Calculated properties

## tetragonal CdTa2Mo (#123)
HSE06 results
theoretical band-gap energy: 0.00 eV

## tetragonal NbIr8 (#139)
GFN1-xTB (tight binding) results
arithmetic mean of the Voigt and Reuss shear moduli: 104.0 GPa
isotropic Young's modulus in the Voigt–Reuss–Hill (VRH) scheme: 266.4 GPa
elastic stiffness coefficient c11: 361.0 GPa
elastic stiffness coefficient c12: 99.09 GPa
elastic stiffness coefficient c13: 140.4 GPa
elastic stiffness coefficient c33: 339.6 GPa

## tetragonal KNaTl2Cl8 (#82), -2% uniaxial strain along [100]
HSE06 results
theoretical band-gap energy: 3.47 eV

## orthorhombic MnFeIn (#62)
PBEsol+DMFT results
largest long-lived d-shell local moment in the paramagnetic state: 3.230 Bohr magnetons
max. d-shell μ_inst: 3.446 Bohr magnetons